Simulation summary

With PBEsol, we obtain for cerium-doped HfO₂, antipolar orthorhombic phase (Pbca), dopant concentration 6.25% of cation sites (polar-phase (111) in-plane lattice, ε∥ = 0%, this phase in its lowest-energy epitaxial orientation, single quasirandom Hf₃₀Ce₂O₆₄ supercell) (remark: not checked against measurements) a shortest axis of the pseudocubic unit cell of 5.033 Å, a second-longest pseudocubic lattice parameter of 5.070 Å and a longest pseudocubic lattice constant of 5.237 Å.

With HSE06 on r2SCAN geometries, we obtain for Sn_N at the ISF on the (111) plane in BN (boron nitride) [F4̄3m] (net charge -1 e) (remark: not checked against measurements) a dopant segregation energy at the site closest to the fault plane, taken from the side of the polar fault with the lower dopant energy, negative values meaning segregation is favored of -0.410 eV.

Calculations on the Li_Zn-W_In associate in InGaZnO₄ (IGZO) [P2/m] (ordered cation sublattice, most stable configuration taken separately for each charge state) with DD-r2SCAN (remark: the supercell may bias an open shell's anisotropy; not checked against measurements) yield a change in formation energy per unit tensile biaxial strain in the (001) plane for charge state +1 with the Fermi level at the valence band maximum of 123 meV/% and a rate of change of formation energy with axial tensile strain, stress applied along [100] only, charge +1, electron chemical potential at the valence band maximum of 20 meV/%.

Calculations on CH₃C(CH₂)N adsorbed on the (010) surface of NiSi with mixed Ni/Si termination (lattice parameters b < a < c) with optB88-vdW//rev-vdW-DF2 (remark: the same calculation in rev-vdW-DF2 missed its lab check) yield an energy of formation from CH₄(g), NH₃(g) and H₂(g) of 1.77 eV.

With r2SCAN + harmonic transition-state theory, we obtain for migration of the C interstitial in TaN (tantalum nitride) [P6̄m2] (at rest C takes a site of N and pushes that atom out, in the slowest direction, along [001]) (remark: not checked against measurements; a lower path may have been missed; most of the impurity would be trapped at vacancies, so a measured diffusivity would be lower) a common logarithm of the diffusion constant in m² s⁻¹ at 100 °C of -49.6, a common logarithm of the diffusion constant in m² s⁻¹ at 400 °C of -30.7, a common logarithm of the diffusion constant in m² s⁻¹ at 800 °C of -22.0, a diffusion Ea (local Arrhenius slope, 400 °C) of 3.14 eV and a log10 D0 (D0 in m²/s, T = 400 °C) of -7.3.

Calculations on the ligand transfer F* + Al(CH3)3 → CH3* + AlF(CH3)2, which hands CH3 to the added Hf atom (originally bonded to 6 F) on HfF₄(100) with a single HfF₄ unit added (1.52 nm² surface cell) with r2SCAN+rVV10 (remark: not checked against measurements) yield an E_ads before reaction (negative = bound) of -1.48 eV, a ΔE_rxn (separated reactants → separated products) of 0.21 eV, a ΔE from separated reactants to adsorbed products, prior to desorption of -1.77 eV and a product desorption energy of 1.97 eV.

Calculations on a loss peak (mostly the twist of NH2 bonded to two Si) in the infrared difference spectrum (after less before, reacting groups only, field normal to the surface, 20 cm-1 line width) of the step N-MoCl4* + NH3 → N-MoCl3(NH2)* + HCl (earlier: MoCl5 binds at N-H and loses Cl as HCl; one surface proton had also moved) on (0001)-oriented β-Si₃N₄ with 6.0 NH₂ and 6.0 NH surface species per nm² (cell area 1.5 nm²) with r2SCAN+rVV10 (remark: not checked against measurements; the product may have lower forms) yield a loss of infrared intensity per cell, expressed as that of a single line of equal height of 58 km/mol.

Calculations on O interstitial in amorphous In-Ga-O (In:Ga = 2:1) (where the defect of charge 0 is a peroxide species, first O coordinated to Ga at 1.98 Å and In at 2.26 Å, second to In at 2.22 and 2.24 Å) with HSE06 (relaxed in HSE06) (remark: a learned potential made the glass; not checked against measurements, and a related check on crystals missed; one site in one model) yield a (−1/0) CTL below the CBM of 0.35 eV, a (−2/−1) CTL below the CBM of 1.21 eV, a (−2/0) CTL above the VBM of 1.66 eV, a (−1/0) CTL above the VBM of 2.09 eV and a (−2/−1) CTL above the VBM of 1.23 eV.

With PBE0-D3(BJ)/SMD//B3LYP-D4 with no outer waters, we obtain for the aqueous conversion of [Zn(NH3)3(H2O)3]²⁺ (distorted octahedral, singlet) to [Zn(NH3)3(H2O)2]²⁺ (trigonal bipyramidal, singlet) (any H2O consumed or released counted as liquid water) (remark: not checked against measurements) a standard free energy change ΔG° at 25 °C of -17.6 kJ mol⁻¹.

With ωB97M-V//r2SCAN+rVV10, we obtain for the reaction EtI → I* + C2H5* (EtI = iodoethane) on a-HfO₂ with a surface OH coverage of 6.7 per nm² (1.19 nm² supercell) (remark: r2SCAN+rVV10 missed its lab check on barriers; one patch of a glass that a learned potential made) an activation barrier from the adsorbed state of 1.32 eV and a transition-state energy relative to the separated reactants of 0.40 eV.

Calculations on the gas-phase dissociative electron attachment e⁻ + Si(OtBu)2 → Si(OtBu)⁻ + OtBu with r2SCAN-D4//ωB97X-D3(BJ) (remark: not checked against measurements) yield a thermochemical threshold at 0 K of 3.96 eV.

With r2SCAN+rVV10, we obtain for the reaction AsH3(g) → AsH2* + H* (dissociative adsorption; AsH2 goes to the Si adatom and H to the Si rest atom) at an adatom and the nearest rest atom (bare Si and bare Si) on clean Si(111)-(2×2) adatom reconstruction (1.54 nm² surface cell) a new As-Si bond length in the product of 2.39 Å and a new H-Si bond length in the product of 1.49 Å.

Calculations on Mo_5 cluster supported on a MoS₂ monolayer (most stable isomer lying flat on the surface) with r2SCAN+rVV10 (remark: the flat form isn't level) yield a shortest Mo-Mo internuclear distance in the cluster of 2.24 Å, a closest contact with a surface S atom of 2.26 Å, a total Bader charge of the cluster of 2.12 e, a net spin magnetization of the cluster by Hirshfeld partitioning of 0.1 μB and a cluster adhesion energy referenced to the unrelaxed gas-phase cluster in its supported shape (positive means bound) of 5.62 eV.

Calculations on a full inhibitor layer of butyl(dimethylamino)dimethylsilane (bound by SiMe2(nBu)(NMe2) → SiC8H20N* + ½ H2) on clean (110) facet of Mo (1.54 nm² supercell, coverage of 2.0 molecules/nm²) with r2SCAN+rVV10 yield a maximum pinhole diameter after loss of the most weakly bound molecule of 3.0 Å, an A_vdW/A_surface, with A_vdW the area covered by the molecules' van der Waals spheres of 0.95, a D_max of the openings in the layer of 1.3 Å and a mean h_top of the molecules, measured from the surface of 6.8 Å.

With LDA, we obtain for rock-salt MgO ((001) film at -2% biaxial strain, space group I4/mmm) (remark: not checked against measurements) an E(strained) − E(stress-free) of 18.2 meV per formula unit and an average in-plane normal stress (positive in tension) of -8.5 GPa.

With ωB97M-V//ωB97X-D3(BJ), we obtain for gaseous SbPhCl2 (name: dichloro(phenyl)antimony) (remark: not checked against measurements) an ionisation energy (vertical) of 9.44 eV, an adiabatic ionization energy (AIE) of 9.01 eV, an E(neutral) − E(anion) with both at the neutral equilibrium geometry of 0.33 eV, an EA_ad of 1.72 eV and a vertical electron detachment energy of the anion of 3.38 eV.

Calculations on Sn on Au's site at the top of the slip by 1/6[11-2] on (111) in Au [Fm-3m] with r2SCAN yield a Bader charge of Sn at the site nearest the fault plane of 0.89 e, a nearest-neighbor distance of Sn on the site nearest the fault plane of 2.872 Å, a Bader charge of Sn far from the fault of 0.90 e, a shortest interatomic distance to Sn at a site far from the fault of 2.936 Å and a relaxation volume at a bulk-like site far from the fault plane of 5.0 Å3.

With LAK on r2SCAN geometries, we obtain for an O atom (neighbours Ga at 2.00 Å (which has 3 O), Ga at 2.04 Å (5 O), Ga at 2.05 Å (4 O), In at 2.21 Å (5 O); 2.58 Å from the defect) at an O vacancy holding one H (charge +1; as H on metal; the missing O was bonded to 3 Ga; nearest metals Ga at 2.0 Å, Ga at 2.2 Å, Ga at 2.7 Å, Ga at 3.0 Å and Ga at 3.3 Å) in amorphous In-Ga oxide (In:Ga = 1:5) (remark: such values missed their lab check; a learned potential made the glass; includes a lasting rearrangement of the glass) a C_Q (e²qQ/h) of ¹⁷O of -1.72 MHz and an electric field gradient asymmetry parameter of 0.52.

With transition-state theory on r2SCAN+rVV10, we obtain for the reaction [I]* + HfCl4 → Cl* + [I]HfCl3 at a full inhibitor layer of iodoethane (bound by EtI → C2H4* + I* + ½ H2; 2.5 per nm²) on clean (0001) facet of Ru (supercell area 1.57 nm², p_gas = 10 Pa) (remark: not checked against measurements; no saddle was found; the products lie above the transition state; with estimated vibrations) a log10 of the net rate per site in s⁻¹ at 150 °C, for this reaction in the absence of competing ones of -12.2, a log10 of the net rate per site in s⁻¹ at 250 °C, for this reaction in the absence of competing ones of -9.0 and a log10 of the net rate per site in s⁻¹ at 350 °C, for this reaction in the absence of competing ones of -6.8.

Calculations on the gas-phase dissociative electron attachment e⁻ + SiCl3(OtBu) → SiCl2(OtBu)⁻ + Cl with B2GP-PLYP-D3(BJ)//ωB97X-D3(BJ) (remark: not checked against measurements) yield a thermochemical threshold at 0 K of 2.38 eV.

Calculations on the initial uptake of MoCl5 after the inhibitor butanal (100 Pa; a layer with a one-molecule gap in each cell wherever it stays) on bare Mo(110) versus methylated amorphous SiO2 (a model of SiOCH), with 2.8 Si-CH3 and 1.4 OH per nm² (precursor at 10 Pa) with transition-state theory on r2SCAN+rVV10 (no better than guessing on published processes) (remark: this method missed its lab check on sticking probabilities; first steps on ideal surfaces, not a film's selectivity; one patch of a glass that a learned potential made; the limits are for a further step that takes 1 s or no time; the slab may have a lower form; this approach missed its lab check on selectivity; uptake on Mo(110) is rough) yield a lower bound on the uptake rate on Mo(110) relative to that on SiOCH at 550 °C, as log10 of 2.4 and an upper estimate of log10 of the uptake rate on Mo(110) relative to SiOCH at 550 °C of 3.9.

Calculations on the reaction [C6H13S]* + Hf(NMe2)4 → NMe2* + [C6H13S]Hf(NMe2)3 (Hf(NMe2)4 = tetrakis(dimethylamido)hafnium) at a full inhibitor layer of hexanethiol (bound by HexSH → C6H13S* + ½ H2; 6.1 per nm²) on clean (111) facet of Cu (supercell area 1.48 nm², p_gas = 10 Pa) with transition-state theory on optB88-vdW//r2SCAN+rVV10 (remark: not checked against measurements; a surface atom is drawn up, over an unknown barrier; an inhibitor lifts off the surface, over an unknown barrier; from a constrained structure, not a true saddle; with estimated vibrations) yield an Arrhenius activation energy of the reaction from the adsorbed state at 250 °C of 3.25 eV, a base-10 logarithm of the unimolecular rate constant from the adsorbed state in s⁻¹ at 250 °C of -21.4 and a log10 of the reaction probability at 250 °C of -35.5.

With PBEsol, we obtain for LaNi₂AsN [Cmcm] (r2SCAN-relaxed structure, a < c < b) a ⟨vF⟩ of 2.84 ×10⁵ m/s.

With scalar-relativistic MP2, we obtain for the Mg–La pair (neutral atoms, isolated) (lowest-energy electronic solution found, head-on encounter, energy as ECM) (remark: not checked against measurements) a r_min(E = 3 eV) of 2.175 Å, a r_min(E = 10 eV) of 1.766 Å, a r_min(E = 30 eV) of 1.435 Å, a r_min(E = 100 eV) of 1.061 Å, a r_min(E = 300 eV) of 0.781 Å and a r_min(E = 1000 eV) of 0.539 Å.